* ZnO(10-10) (wurtzite, P6_3mc, clean surface), etch step CH3F(g) → CH3 (on 1 O) + F (on 2 Zn) (CH3F breaking its C-F bond), 1.34 nm² supercell: r2SCAN+rVV10 (remark: charges from the smooth valence density) combined Bader charge at the saddle point of the atoms originally in the gas phase -0.16 e, net Bader charge on the atoms originating from the gas, with the products adsorbed -0.21 e
* AlN(0001), with three F for every four top Al atoms, etch step *AlF + HF(g) → *AlF-F + H (on 1 N) (HF splitting its H-F bond), at a site with one N that starts bonded to Al at 1.91, Al at 1.91, Al at 1.91 and Al at 1.91 Å, 1.00 nm² cell: r2SCAN+rVV10 (remark: the polar slab has an unscreened field; the saddle covers only a later part of the step; charges from the smooth valence density) combined Bader charge at the saddle point of the atoms originally in the gas phase -0.15 e
* amorphous SiO2 slab terminated with OH at an areal density of 4.1 nm⁻², etch step (*O)2SiF2 + FNO(g) → (*O)SiF3 + *ONO (FNO breaking the Si-O back bond; once the site has reacted with 1 HF), at the Si atom initially bonded to two F (1.57, 1.58 Å) and two O (1.60, 1.61 Å), 1.61 Å bond cleaved, 1.45 nm² surface cell: r2SCAN+rVV10 (remark: one patch of a glass that a learned potential made; one site of one small amorphous model; the surface is metastable, as it has a lower form; charges from the smooth valence density) net Bader charge on the atoms originating from the gas, with the products adsorbed -0.57 e
* clean (10-10) face of beta-Si3N4, etch step HF(g) → F (on 1 Si) + H (on 1 N), with the surface's N-Si parted (HF splitting its H-F bond, starting over Si and N), 1.32 nm² supercell: r2SCAN+rVV10 (remark: charges from the smooth valence density) combined Bader charge at the saddle point of the atoms originally in the gas phase -0.08 e
* bare GaN (11-20) surface, reaction SiH2Cl2(g) → SiH2Cl* + Cl* (dissociative adsorption; SiH2Cl goes to the N atom and Cl to the Ga atom) at two bonded surface atoms (bare Ga and bare N), 1.14 nm² surface cell: r2SCAN+rVV10 (remark: charges from the smooth valence density) total Bader charge of the atoms that came from the gas (with the products adsorbed) 0.18 e